Simulation summary

| compound | symmetry | functional | enthalpy of mixing ΔH$_{mix}$ from the P-43m end members CdHg$_{3}$Se$_{4}$ and CdHg$_{3}$S$_{4}$ [meV atom⁻¹] |
|---|---|---|---|
| rhombohedral ordered Cd$_{0.25}$Hg$_{0.75}$Se$_{0.25}$S$_{0.75}$ | R3m, no. 160 | r²SCAN | 4.239 |